{"formula": "FeAu2Zn", "sg": "No. 225", "xc": "PBEsol", "length of lattice vector a [Å]": 6.206, "D_calc [g cm⁻³]": 14.32, "avg. NN distance rNN [Å]": 2.687, "average distance from Fe to its 8 nearest neighbors [Å]": 2.687}
{"formula": "Ca2Au2AsSb", "sg": "P3m1", "xc": "HSE06", "calculated band gap [eV]": 0.00}
{"formula": "NiCu8Ga6(10-11)", "sg": "No. 148", "case": "11.0 Å thick film", "xc": "r2SCAN", "specific surface energy [J m-2]": 1.26}
{"formula": "O3-NaTiS2(11-20)", "case": "10.4 Å thick film", "xc": "HISS", "calculated band gap [eV]": 0.00}
{"formula": "Cs2IrCl4Br2", "sg": "No. 139", "xc": "r2SCAN", "total magnetic moment per atom [Bohr magnetons per atom]": 0.11}
{"formula": "Sc2Co2Si", "sg": "C2/m", "case": "neutral Sc vacancy, 35-atom cell", "xc": "r2SCAN", "average outward movement of the atoms coordinating the defect site [Å]": -0.017, "displacement d_max of the most displaced host atom [Å]": 0.184}
{"formula": "Ti4Fe4CoIr3In4", "sg": "No. 215", "xc": "SevenNet-0 (machine-learned potential)", "highest phonon frequency at q = 0 for the cell used in the calculation [cm-1]": 208.5}
{"formula": "Bi3Sb3S4Te5", "sg": "P1", "case": "sheet, 2 layers", "xc": "r2SCAN+D3(BJ)", "remark": "doubtful", "ionisation energy [eV]": 4.77}
{"formula": "Pd5Se(100)", "sg": "No. 12", "case": "15.4 Å thick film", "xc": "r2SCAN", "avg. NN distance rNN [Å]": 2.546, "separation of the film's two opposite outermost atomic planes [Å]": 14.16, "shortest interatomic distance [Å]": 2.410}
{"formula": "MgBe2N2", "sg": "P-3m1", "case": "(10-11) surface, 11.4 Å film", "xc": "r2SCAN", "ionisation energy [eV]": 4.12}
{"formula": "Au6AgSn5", "sg": "No. 6", "case": "Zn on the Ag site, sublattice concentration 1/4", "xc": "HSE06", "average DOS within approximately ±0.4 eV of the Fermi level [states/eV per atom]": 0.299}
{"formula": "NbCoP", "sg": "Pnma", "xc": "HSE06", "remark": "doubtful: it includes the strain energy of another functional's geometry", "E_f [eV per atom]": -0.81}
{"formula": "chalcopyrite MgSiAs2", "case": "Sc on the Mg site, sublattice concentration 1/16", "xc": "r2SCAN", "remark": "doubtful: the moment doesn't fit the electron count, so bands are partly filled on this k-mesh", "net spin magnetisation per cell [Bohr magnetons]": 0.757, "maximum local spin moment [Bohr magnetons]": 0.376}
{"formula": "Ti2NbSn", "sg": "No. 225", "case": "In on the Sn site, sublattice concentration 1/8", "xc": "LDA (VWN)", "average DOS within approximately ±0.4 eV of the Fermi level [states/eV per atom]": 0.821}
{"formula": "TiNbO4", "sg": "No. 8", "case": "neutral vacancy on the O sublattice (site 7 of 9), 36 atoms per supercell, pure elements as reference", "xc": "r2SCAN", "formation energy E_f [eV]": 6.12}
{"formula": "Rb6Zr3S2F16", "sg": "No. 1", "case": "intermediate pair configuration", "xc": "OFR2", "calculated largest gap near EF [eV]": 2.785, "calculated energy gap between occupied and unoccupied states [eV]": 2.785}
{"formula": "VMn2As", "sg": "No. 225", "xc": "WC", "average DOS within approximately ±0.4 eV of the Fermi level [states/eV per atom]": 0.544}
{"formula": "ζ-V2O5", "sg": "No. 12", "case": "neutral vacancy on the O sublattice (site 7 of 8), O-rich case, periodic cell with 42 atoms", "xc": "PBEsol", "remark": "doubtful", "formation energy E_f [eV]": 1.74}
{"formula": "SrMgPdGe2", "sg": "No. 119", "xc": "HSE06", "calculated band gap [eV]": 0.00}
{"formula": "ordered In0.4Ga0.2Al0.4As", "sg": "No. 5", "xc": "LDA", "remark": "doubtful: it includes the strain energy of another functional's geometry", "E_f [eV per atom]": -0.33}
{"formula": "W2Mo3S10", "sg": "Cm", "case": "sheet, 1 layer", "xc": "N12", "remark": "doubtful: it includes the strain energy of another functional's geometry", "E_f [eV per atom]": -0.88}
{"formula": "SrSeO4(100)", "sg": "No. 63", "case": "11.2 Å thick film", "xc": "HSE06", "conduction band minimum below the vacuum level [eV]": 2.67}
{"formula": "Cd2Zn3S5", "sg": "Cm", "case": "(010) surface, 3.9 Å film", "xc": "HISS", "conduction band minimum below the vacuum level [eV]": 3.11}
{"formula": "Co4InS8", "sg": "F-43m", "case": "(001) surface, 14.4 Å film", "xc": "r2SCAN", "average DOS within approximately ±0.2 eV of the Fermi level [states/eV per atom]": 0.499}
{"formula": "CrWN2(11-20)", "sg": "No. 160", "case": "4.3 Å thick film", "xc": "r2SCAN", "remark": "not the ground state", "total magnetic moment per atom [Bohr magnetons per atom]": 0.90}
{"formula": "BaAg3In4", "sg": "P4/mmm", "case": "neutral Ag vacancy (8-fold site), 32-atom cell", "xc": "HSE12", "average DOS within approximately ±0.4 eV of the Fermi level [states/eV per atom]": 0.378}
{"formula": "Sc4PdNi3", "sg": "No. 166", "xc": "r2SCAN+SOC", "average DOS within approximately ±0.4 eV of the Fermi level [states/eV per atom]": 0.653}
{"formula": "ZrIrGa2(110)", "sg": "No. 63", "case": "7.7 Å thick film", "xc": "PBEsol", "average DOS within approximately ±0.2 eV of the Fermi level [states/eV per atom]": 0.503}
{"formula": "LaCu3Ga4", "sg": "P4/mmm", "xc": "PBEsol", "average DOS within approximately ±0.4 eV of the Fermi level [states/eV per atom]": 0.450}
{"formula": "Nb4AlGeC2(11-20)", "sg": "No. 187", "case": "4.7 Å thick film", "xc": "HSE06", "remark": "doubtful: it includes the strain energy of another functional's geometry", "specific surface energy [J m-2]": 2.52}
{"formula": "CaMgAgGa", "sg": "No. 216", "xc": "PET-OMAD-S (machine-learned potential)", "bulk modulus K [GPa]": 48}
{"formula": "Au5Ag2Al(100)", "sg": "No. 55", "case": "14.0 Å thick film", "xc": "HSE06", "remark": "doubtful", "average DOS within approximately ±0.2 eV of the Fermi level [states/eV per atom]": 0.198}